PbSnO3 (ilmenite type), stress-free; LDA (remark: not checked against measurements; the ilmenite-type cell's phonons weren't tested); E − E_perovskite: -46.9 meV per formula unit
BaSnO3 (ilmenite type), stress-free; LDA (remark: not checked against measurements; the ilmenite-type cell's phonons weren't tested); E − E_perovskite: 556.6 meV per formula unit
ilmenite-type NdAlO3, stress-free; r2SCAN+rVV10 (remark: not checked against measurements; the ilmenite-type cell's phonons weren't tested); E − E_perovskite: 1526.6 meV per formula unit
defect-pyrochlore PbHfO3, stress-free; HSE06 on r2SCAN+rVV10 geometries (remark: not checked against measurements; the defect-pyrochlore cell's phonons weren't tested); E − E_perovskite: 416.2 meV per formula unit
SmScO3 (ilmenite type), stress-free; HSE06 on r2SCAN+rVV10 geometries (remark: not checked against measurements; the ilmenite-type cell's phonons weren't tested); E − E_perovskite: 400.2 meV per formula unit
YScO3 (ilmenite type), stress-free; r2SCAN+rVV10 (remark: not checked against measurements; the ilmenite-type cell's phonons weren't tested); E − E_perovskite: 271.7 meV per formula unit
AgNbO3 (ilmenite type), stress-free; GGA-PBEsol (remark: not checked against measurements; the ilmenite-type cell's phonons weren't tested); E − E_perovskite: -52.3 meV per formula unit
defect-pyrochlore BaTiO3, stress-free; LDA (remark: not checked against measurements; the defect-pyrochlore cell is probably only metastable; the defect-pyrochlore cell's phonons weren't tested); E − E_perovskite: 1794.6 meV per formula unit
4H-CdSnO3, stress-free; r2SCAN+rVV10 (remark: not checked against measurements; the 4H hexagonal cell's phonons weren't tested); E − E_perovskite: 400.6 meV per formula unit
4H-GdAlO3, stress-free; LDA (remark: not checked against measurements; the 4H hexagonal cell's phonons weren't tested); E − E_perovskite: 615.1 meV per formula unit
4H hexagonal KTaO3, stress-free; GGA-PBEsol (remark: not checked against measurements; the 4H hexagonal cell's phonons weren't tested); E − E_perovskite: 560.4 meV per formula unit
4H-RbTaO3, stress-free; LDA (remark: not checked against measurements; the 4H hexagonal cell's phonons weren't tested); E − E_perovskite: 429.6 meV per formula unit
defect-pyrochlore polymorph of SrTiO3, stress-free; r2SCAN+rVV10 (remark: not checked against measurements; the defect-pyrochlore cell's phonons weren't tested); E − E_perovskite: 2058.0 meV per formula unit
4H-SrCeO3, stress-free; r2SCAN+rVV10 (remark: not checked against measurements; the 4H hexagonal cell is probably only metastable; the 4H hexagonal cell's phonons weren't tested); E − E_perovskite: 611.6 meV per formula unit
CaZrO3 (ilmenite type), stress-free; LDA (remark: not checked against measurements; the ilmenite-type cell's phonons weren't tested); E − E_perovskite: 100.9 meV per formula unit
ilmenite-type LaYbO3, stress-free; HSE06 on r2SCAN+rVV10 geometries (remark: not checked against measurements; the ilmenite-type cell's phonons weren't tested); E − E_perovskite: 315.5 meV per formula unit
4H-CaHfO3, stress-free; HSE06 on r2SCAN+rVV10 geometries (remark: not checked against measurements; the 4H hexagonal cell's phonons weren't tested); E − E_perovskite: 500.2 meV per formula unit
LaGaO3 (ilmenite type), stress-free; HSE06 on r2SCAN+rVV10 geometries (remark: not checked against measurements; the ilmenite-type cell is probably only metastable; the ilmenite-type cell's phonons weren't tested); E − E_perovskite: 1039.3 meV per formula unit
defect-pyrochlore polymorph of SrZrO3, stress-free; HSE06 on r2SCAN+rVV10 geometries (remark: not checked against measurements; the defect-pyrochlore cell's phonons weren't tested); E − E_perovskite: 1557.1 meV per formula unit
defect-pyrochlore polymorph of SrHfO3, stress-free; r2SCAN+rVV10 (remark: not checked against measurements; the defect-pyrochlore cell's phonons weren't tested); E − E_perovskite: 1726.1 meV per formula unit
NaTaO3 (ilmenite type), stress-free; GGA-PBEsol (remark: not checked against measurements; the ilmenite-type cell's phonons weren't tested); E − E_perovskite: 118.5 meV per formula unit
4H-CdHfO3, stress-free; HSE06 on r2SCAN+rVV10 geometries (remark: not checked against measurements; the 4H hexagonal cell's phonons weren't tested); E − E_perovskite: 288.6 meV per formula unit
defect-pyrochlore BaZrO3, stress-free; GGA-PBEsol (remark: not checked against measurements; the defect-pyrochlore cell's phonons weren't tested); E − E_perovskite: 1437.7 meV per formula unit
4H-NdLuO3, stress-free; LDA (remark: not checked against measurements; the 4H hexagonal cell is probably only metastable; the 4H hexagonal cell is partly reconstructed; the 4H hexagonal cell's phonons weren't tested); E − E_perovskite: 679.8 meV per formula unit